[SevenNet-0 (machine-learned potential)] Li2TlAsSe3S (space group Cm) (remark: doubtful: it relaxed to a cell whose proportions differ from the given one's by over 8%): V/N = 25.1 Å3/atom
[GGA-PBEsol] YAuBi2 (space group P4/nmm): E_f = -0.57 eV/atom
[GGA-PBEsol] Ca3SiO (space group Imma), Zr substituting for Ca (10-fold site), 1 in 18: ΔE_sub = 1.54 eV
[HSE] strontium oxide SrO3 (space group Aea2, #41), (100) face, t_film = 17.6 Å: calculated minimum direct energy gap = 4.442 eV
[LDA] VWCr2 intermetallic (space group Fm-3m, #225), neutral vanadium monovacancy, calculated in a cell of 32 atoms: DOS near E_F (about ±0.4 eV) = 0.850 states/eV per atom
[GGA-PBEsol] AgCa2CuF2Te2 (space group P-4m2, #115): calculated bandgap = 1.48 eV
[GGA-PBEsol] lead sulfide Pb6S5 (space group C2/m, #12): DOS near E_F (about ±0.4 eV) = 0.194 states/eV per atom
[HSE] lanthanum zinc germanide La2ZnGe (space group Fm-3m, #225), neutral lanthanum monovacancy, vs. pure elements, 32 atoms/cell (remark: doubtful: it includes the strain energy of another functional's geometry): defect formation enthalpy ΔH_f = 1.62 eV